Simulation summary

Rh2Mg2Si [P4/mbm], C_i^0, 40 atoms/cell | MS2 | electronic density of states near the Fermi level (within about 0.4 eV) 0.301 states/eV per atom
CdCu2GeS3Te [Cm], Pb_Cu, 1 in every 8 substituted | PET-OMat-S (machine-learned potential) | ΔE_sub 0.74 eV
AgAu11Zn6Ga12 [P31m] | DFT-r2SCAN | electronic density of states near the Fermi level (within about 0.4 eV) 0.345 states/eV per atom
CoHfSi [Pnma], Co_i^0, 24 atoms/cell | DFT-r2SCAN | electronic density of states near the Fermi level (within about 0.4 eV) 0.556 states/eV per atom
SnAg4 [I4/m] | vdW-DF3-opt2 (remark: doubtful: it includes the strain energy of another functional's geometry) | E_form -0.01 eV atom⁻¹
GaIn2Te3 [C2/m] | DFT-PBEsol | calculated energy band gap 0.00 eV
YGe2NbO6 [Amm2], (010)-oriented surface, film thickness 12.4 Å | DFT-r2SCAN | valence band maximum below the vacuum level 6.30 eV
ZnSr2S3 [Pnma], P_S (site 2 of 3), 1 in every 24 substituted | SevenNet-l3i5 (machine-learned potential) | ΔE_sub 2.32 eV
AgRh5Co6Al4 [Cm] | DFT-HSE06 | electronic density of states near the Fermi level (within about 0.4 eV) 0.217 states/eV per atom | electron spin polarization in an energy window around E_F -11.98 % | maximum local spin moment 2.371 Bohr magnetons
PdCo2Sc3 [P4/mmm], (110)-oriented surface, film thickness 8.9 Å | r2SCAN+rVV10 | workfunction 4.04 eV
Y3C [R-3m], (11-20)-oriented surface, film thickness 7.1 Å | DFT-PBEsol | workfunction 2.87 eV
Sc10Ge4N3 [I4/mmm] | DFT-PBEsol | electronic density of states near the Fermi level (within about 0.4 eV) 0.587 states/eV per atom
Al5Sb3Te3 [Pm], P_Te (2-fold site), 1 in every 9 substituted | PBEsol+SOC | total magnetization of the cell 1.002 Bohr magnetons | maximum local spin moment 0.279 Bohr magnetons | maximum magnitude of the site-projected orbital moment 0.004 Bohr magnetons
inverse trirutile V2WO6 | PBEsol+DMFT | largest long-lived d-shell local moment in the paramagnetic state 1.906 Bohr magnetons | largest instantaneous d-shell moment m_inst 2.151 Bohr magnetons
PdNbSi [Pnma] | optB86b-vdW | calculated energy band gap 0.00 eV
FeCuCa2O3S [P4/nmm] | DFT-HSE06 | magnetic moment per atom 0.62 μB per atom
Y2GeSb [Cmcm], (001)-oriented surface, film thickness 6.1 Å | DFT (LDA) | calculated energy band gap 0.00 eV
Zn4AuRh3 [Pmmm], Ni_Au, 1 in every 4 substituted | DFT-r2SCAN | electronic density of states near the Fermi level (within about 0.4 eV) 0.370 states/eV per atom
Ir4Mn [I4/m], (110)-oriented surface, film thickness 8.5 Å | DFT-HSE06 (remark: not the ground state) | workfunction 5.15 eV
PbZnSe2 [P4/mmm] | RPA@r2SCAN | E_mix (ref. PbSe and ZnSe, both Fm-3m) 188.0 meV/atom
MoW4Nb [C2/m] | DFT-r2SCAN | electronic density of states near the Fermi level (within about 0.4 eV) 0.419 states/eV per atom
CoIrMn6 [P-6m2], Co_Mn^0 (site 2 of 2), 24 atoms/cell | TASK | electronic density of states near the Fermi level (within about 0.4 eV) 0.991 states/eV per atom
Ga7PdY2 [P-4m2], Cd_Ga (site 2 of 5), 1 in every 28 substituted | DFT-r2SCAN | ΔE_sub 0.05 eV
stannite-type copper zinc germanium sulfide, Au_Zn, 1 in every 5 substituted | DFT-r2SCAN | calculated largest gap near E_F 0.796 eV | calculated gap between the highest occupied and lowest unoccupied levels 0.000 eV [measured: undoped Cu2ZnGeS4 (stannite, I-42m): band gap 2.25 eV (300 K, direct)]
Nb2HfSi2C5 [Cm] | DFT-HSE06 (remark: doubtful: the average over energy may be far from the value at the Fermi level itself, and can even change the other way) | electronic density of states near the Fermi level (within about 0.4 eV) 0.244 states/eV per atom
PdFe2Ti3 [P4/mmm], (110)-oriented surface, film thickness 10.1 Å | optB86b-vdW (remark: doubtful: it includes the strain energy of another functional's geometry) | surface energy per unit area 2.39 J m⁻²
Au5Sc [C2/m] | DFT-HSE06 (remark: doubtful: it includes the strain energy of another functional's geometry) | E_form -0.40 eV atom⁻¹
CdNaAs [Pnma] | DFT-HSE06 (remark: doubtful: it includes the strain energy of another functional's geometry) | E_form -0.47 eV atom⁻¹
FeIrGa [P-62m], (10-10) surface, 10.3 Å film | DFT-HSE06 | electronic density of states near the Fermi level (within about 0.2 eV) 0.274 states/eV per atom | electron spin polarization in an energy window around E_F -7.71 % | maximum local spin moment 3.539 Bohr magnetons
MgCa2S3 [Immm] | r2SCAN+D3(BJ) | atomic volume 20.9 Å³ per atom
Sn3CuPd4Ba2 [P-4m2], Sr_Ba, 1 in every 8 substituted | DFT-r2SCAN | cell length a 4.644 Å | c 10.82 Å | mean dopant–neighbour distance over the 18 closest atoms 3.592 Å | relative change in volume per atom -0.709 %
AlCd2AgS4 [I-42m] | DFT-PBEsol | electron effective mass 0.16 m_e